First-principles data

Formula & Symmetry & Case & Functional & Remark & Result \\
\hline
orthorhombic ordered Ba$_{0.5}$Sr$_{0.5}$ZrO$_{3}$ & Amm2 & +2% (100) biaxial strain, out-of-plane dimension fixed & DFT-PBEsol & - & mean distance to the nearest neighbour 2.204 Å; shortest distance from Ba to its first shell of neighbours 2.858 Å; longest distance from Ba to its first shell of neighbours 3.154 Å \\
orthorhombic Mo$_{3}$NP & Cmcm & using the Cr$_{3}$NP cell parameters & DFT-PBEsol & - & mean distance to the nearest neighbour 2.019 Å; mean distance from the Mo site to its 2 nearest neighbours 1.974 Å \\
orthorhombic MgGeO$_{3}$ & Pnma & using the MgSiO$_{3}$ cell parameters & DFT-r2SCAN & - & mean distance to the nearest neighbour 1.851 Å; mean distance from the Ge site to its 6 nearest neighbours 1.834 Å \\
tetragonal Rb$_{2}$CdTiO$_{4}$ & I-4 & using the K$_{2}$CdTiO$_{4}$ cell parameters & DFT-r2SCAN & - & mean distance to the nearest neighbour 2.090 Å; mean distance from the Rb site to its 4 nearest neighbours 2.767 Å \\
trigonal HfVPb$_{3}$S$_{10}$ & P3m1 & using the HfVSn$_{3}$S$_{10}$ cell parameters & r2SCAN+D3(BJ) & - & mean distance to the nearest neighbour 2.566 Å; mean distance from the Pb site to its 6 nearest neighbours 2.625 Å \\
cubic FeCu$_{7}$ & Fm-3m & using the FeIr$_{7}$ cell parameters & DFT-PBEsol & - & mean distance to the nearest neighbour 2.691 Å; mean distance from the Cu site to its 12 nearest neighbours 2.691 Å \\
γ-MnS & P6$_{3}$mc & udud magnetic order & DFT-PBEsol & - & mean distance to the nearest neighbour 2.397 Å \\
Sr2SnGeO6 & C2/m & on the lattice of Sr2SnRuO6 & DFT-r2SCAN & - & mean distance to the nearest neighbour 2.086 Å; mean distance from the Ge site to its 6 nearest neighbours 1.940 Å \\
Sn2Cd2SeTe3 & I4/mmm & on the lattice of Sn2Ge2SeTe3 & DFT-r2SCAN & - & mean distance to the nearest neighbour 3.001 Å; mean distance from the Cd site to its 6 nearest neighbours 3.052 Å \\
rhombohedral Se & R-3 & - & HSE06+D3 & doubtful: two programs disagree under rev-vdW-DF2 & mean distance to the nearest neighbour 2.344 Å; shortest distance from Se to its first shell of neighbours 2.344 Å; longest distance from Se to its first shell of neighbours 2.344 Å \\
YAlGeO5 & Pbam & +2.25% shear strain between [100] and [001] & DFT-r2SCAN & - & mean distance to the nearest neighbour 1.887 Å; shortest distance from Ge to its first shell of neighbours 1.758 Å; longest distance from Ge to its first shell of neighbours 1.914 Å \\
hexagonal ordered TiSe$_{1.5}$Te$_{0.5}$ & P-6m2 & +2.4% strain along [0001], no Poisson relaxation & r2SCAN+D3(BJ) & - & mean distance to the nearest neighbour 2.627 Å; shortest distance from Te to its first shell of neighbours 2.747 Å; longest distance from Te to its first shell of neighbours 2.747 Å \\
Sc4As2SbSe & P2/m & +3.6% biaxial strain in the (001) plane, other dimensions held & DFT-r2SCAN & - & mean distance to the nearest neighbour 2.822 Å; shortest distance from As to its first shell of neighbours 2.785 Å; longest distance from As to its first shell of neighbours 2.819 Å \\
Ba5As2OTe & P4/mmm & on the lattice of Ba5Sb2OTe & DFT-HSE06 & - & mean distance to the nearest neighbour 3.112 Å; mean distance from the As site to its 9 nearest neighbours 3.679 Å \\
hexagonal RbScS$_{2}$ & P6$_{3}$/mmc & using the CsScS$_{2}$ cell parameters & DFT-r2SCAN & - & mean distance to the nearest neighbour 2.841 Å; mean distance from the Rb site to its 6 nearest neighbours 3.401 Å \\
tetragonal FePt$_{4}$Pd & P4/mmm & UUD spin structure & DFT-PBEsol & - & mean distance to the nearest neighbour 2.674 Å \\
rhombohedral BiCs$_2$I$_6$In & R3 & on the lattice of Rb2InBiI6 & DFT-HSE06 & - & mean distance to the nearest neighbour 3.271 Å; mean distance from the Cs site to its 6 nearest neighbours 4.061 Å \\
CuAu-type CuInS$_{2}$ & - & +1.6% (001) biaxial strain, out-of-plane dimension fixed & DFT-HSE06 & - & mean distance to the nearest neighbour 2.402 Å; shortest distance from S to its first shell of neighbours 2.371 Å; longest distance from S to its first shell of neighbours 2.498 Å \\
orthorhombic FePd$_{3}$B$_{4}$ & Pmm2 & magnetic moments in a 120° spiral & DFT-PBEsol & - & mean distance to the nearest neighbour 2.020 Å \\
orthorhombic C$_{4}$H$_{11}$NO$_{2}$S & Pmn2$_{1}$ & [100]–[001] shear strain: +2.25% & HSE06+D3 & - & mean distance to the nearest neighbour 1.155 Å; shortest distance from H to its first shell of neighbours 1.018 Å; longest distance from H to its first shell of neighbours 1.091 Å \\
Cu2CdSnSe4 & I-4 & on the lattice of Cu2ZnSnSe4 & DFT-r2SCAN & - & mean distance to the nearest neighbour 2.415 Å; mean distance from the Cd site to its 4 nearest neighbours 2.601 Å \\
tetragonal TaPt$_{4}$Al$_{5}$ & P4/mmm & using the TaNi$_{4}$Al$_{5}$ cell parameters & DFT-r2SCAN & - & mean distance to the nearest neighbour 2.524 Å; mean distance from the Pt site to its 8 nearest neighbours 2.516 Å \\
orthorhombic ordered RbO$_{2}$I$_{0.25}$Cl$_{0.75}$ & Imm2 & +2% strain along [010], no Poisson relaxation & DFT-r2SCAN & - & mean distance to the nearest neighbour 1.978 Å; shortest distance from O to its first shell of neighbours 1.574 Å; longest distance from O to its first shell of neighbours 1.869 Å \\
rhombohedral Ag$_{5}$Sn & R32 & - & DFT-r2SCAN & doubtful & mean distance to the nearest neighbour 2.943 Å \\
MnPtCo3Ni3 & Amm2 & +1.5% biaxial strain in the (010) plane, other dimensions held & DFT-PBEsol & - & mean distance to the nearest neighbour 2.501 Å; shortest distance from Mn to its first shell of neighbours 2.502 Å; longest distance from Mn to its first shell of neighbours 2.636 Å \\
PdNb$_{2}$Te$_{6}$ & - & 2D form & DFT-r2SCAN & - & mean distance to the nearest neighbour 2.722 Å; height between the outermost atoms 4.235 Å; lattice constant a 3.597 Å; lattice constant b 20.28 Å; mean distance from the Te site to its 3 nearest neighbours 2.802 Å \\
monoclinic Fe$_{3}$Pd$_{3}$Pt$_{2}$Ni$_{2}$ & Pm & using the Fe$_{3}$Co$_{3}$Pt$_{2}$Ni$_{2}$ cell parameters & DFT-PBEsol & - & mean distance to the nearest neighbour 2.409 Å; mean distance from the Pd site to its first shell of neighbours 2.618 Å \\
cubic Cr$_{4}$SnS$_{8}$ & F-43m & noncollinear tetrahedral spin configuration & DFT-PBEsol & - & mean distance to the nearest neighbour 2.366 Å \\
hexagonal URe$_{2}$ & - & +3% strain along [0001], no Poisson relaxation & DFT-r2SCAN & - & mean distance to the nearest neighbour 2.668 Å; shortest distance from U to its first shell of neighbours 2.683 Å; longest distance from U to its first shell of neighbours 2.683 Å \\
GeSeTe & - & 2D form, in-plane strain: +0.5%, biaxial & DFT-r2SCAN & - & mean distance to the nearest neighbour 2.661 Å; height between the outermost atoms 3.243 Å; shortest distance from Te to its first shell of neighbours 2.808 Å; longest distance from Te to its first shell of neighbours 2.808 Å \\
orthorhombic Hf$_{3}$WCo$_{2}$Ge$_{3}$ & Amm2 & using the Ti$_{3}$WCo$_{2}$Ge$_{3}$ cell parameters & DFT-PBEsol & - & mean distance to the nearest neighbour 2.438 Å; mean distance from the Hf site to its 11 nearest neighbours 2.762 Å \\
Na2LaScTe4 & P2/m & on the lattice of Na2YScTe4 & DFT-PBEsol & - & mean distance to the nearest neighbour 3.013 Å; mean distance from the La site to its 6 nearest neighbours 3.120 Å \\